DFT results

layered hexagonal phase of Al₀.₇₅Sc₀.₂₅N with an yttrium cation fraction of 16.7%, constrained to stay flat, Al₂₈Sc₁₂Y₈N₄₈ SQS supercell, one configuration, coherent with wurtzite (0001) at -1% biaxial strain | DFT-PBEsol (remark: not checked against measurements) | relative energy with respect to the wurtzite film 246.5 meV per formula unit
porous organosilicate glass (SiCOH) with two methyl groups to three Si (modelled as Si27C18O45H54), reaction Si-O + NH3 → Si-NH2 + H-O of one molecule with one Si-O bond, at one 1.62 Å bond picked as typical, with the attacked Si bonded to 3 O and 1 C, and the leaving O to 2 Si at an angle of 141° to the bond, in the product | r2SCAN+rVV10 (remark: the glass is a bond-switching model) | partial charge of the attacked silicon from Bader analysis 3.11 e | atoms-in-molecules (AIM) net charge of the leaving oxygen -1.48 e | net Bader charge on the reacting molecule's N -1.60 e | Bader charge q(H) of the transferred atom 0.63 e
free-standing single layer of 1T-ZrSe₂ with one Se atom missing | r2SCAN+rVV10 with spin–orbit coupling (remark: a shallow level, mostly set by the cell's size; depends on the cell's size; such values missed their lab check) | (+/2+) CTL above the VBM 0.29 eV | (+/2+) CTL below the CBM 0.40 eV | ε(+2/+1) vs. vacuum -5.55 eV | (0/+) CTL above the VBM 0.54 eV | (0/+) CTL below the CBM 0.15 eV | ε(+1/0) vs. vacuum -5.29 eV
gas-phase reaction SrCp2 + NH3 → SrCp(NH2) + CpH | CCSD(T)//PBE0-D3(BJ) (remark: not checked against measurements) | enthalpy change of the reaction at 298 K 157.6 kJ mol⁻¹
free-standing (111) slab of monoclinic (P21/c) ZrO₂ with 5 cation layers, H₂O coverage of 1 per 49 Å² on each side | r2SCAN+rVV10 (remark: not checked against measurements) | ECN of cation layer 1 from each surface, averaged over the two sides 5.9 | ECN of cation layer 2 from each surface, averaged over the two sides 6.6 | ECN of cation layer 3 from each surface, averaged over the two sides 6.7
cleavage of the Ge–Si bond by aqueous OH⁻ in the GeF₃-SiH₃ cluster model of SiGe, associative pathway, 3 additional explicit waters, etchant concentration 1 mol/L | PBE0-D3(BJ)/SMD//B3LYP-D4 (remark: this method missed its lab check) | Gibbs free energy of association of the separated reactants into the reactant complex at 25 °C 34.3 kJ mol⁻¹ | relative Gibbs energy of the intermediate adduct (25 °C, separated reactants taken as zero) -62.8 kJ mol⁻¹ | Gibbs energy of the second transition state relative to the separated reactants (Ge-O forms, Ge-Si breaks and H transfer, 25 °C) 84.8 kJ/mol | Gibbs free energy change from the separated reactants to the product complex at 25 °C -77.5 kJ mol⁻¹
hydroxylated monoclinic HfO₂(1̄11) slab carrying 2.3 bridging and 2.3 terminal OH groups per square nanometer, band of the O-H stretch of OH bonded to Hf (one mode per cell) at the reacting site before the step O-H* + SiMe2(NMe2)2 → O-SiMe2(NMe2)* + HNMe2, cell area 1.3 nm² | DFT-PBEsol (remark: not checked against measurements) | surface-normal component of the infrared intensity per cell 10 km/mol
Ta(110) surface alloy with 25 at.% Bi in the outermost layer | r2SCAN+rVV10 (remark: the added element's arrangement is assumed) | work function Φ 4.08 eV
uncovered (0001) face of cobalt, F atom (bonded to Mo; F-Mo 1.83 Å; one of 2 alike) of intact adsorbed MoF6, areal coverage of 1.19 per square nanometer | PBEsol ΔSCF on r2SCAN+rVV10 geometries (remark: not checked against measurements; at best metastable, as a reacted form is lower; a charge-transfer final state, so the main line may lie higher) | F 1s binding energy plus the adsorbate-free surface's work function minus the 1s binding energy of F bonded to Mo in gaseous MoF₆ -4.11 eV
gas-phase reaction SiMe3(OiPr) → SiMe3 + OiPr | PBE0-D3(BJ) | R(Si-O_LG) in the reactant, LG = leaving group 1.653 Å | total Wiberg-Mayer bond order to the dissociating ligand 0.77 | relaxed force constant of the breaking bond 441 N/m | Bader charge of the leaving ligand in the reactant -0.83 e | ΔE_elec for dissociation into unrelaxed fragments 487 kJ mol⁻¹
WBr₃⁺ formation from gaseous WOBr₃⁺ by neutral loss of O | ωB97M-V//ωB97X-D3(BJ) (remark: not checked against measurements; a ground state's spin is unsure) | ΔE of dissociation at 0 K 7.04 eV
zinc-blende SiGe (F4̄3m), B(Si) center, ordered alloy, ground-state structure in each charge state | hybrid DFT (HSE06) (remark: the same atoms are lower as another defect; not checked against measurements) | relaxation volume ΔV_rel of the -1 charge state, Fermi energy at the valence band edge -17.6 Å³ | V_rel (q = -1, EF = CBM) -14.8 Å³ | slope of defect formation energy vs. (001) biaxial tensile strain, charge state -1, Fermi level at VBM 121 meV/% | ∂E_form/∂ε for [110] uniaxial loading with free lateral relaxation, tensile strain positive, charge -1, Fermi energy at the VBM 58 meV/%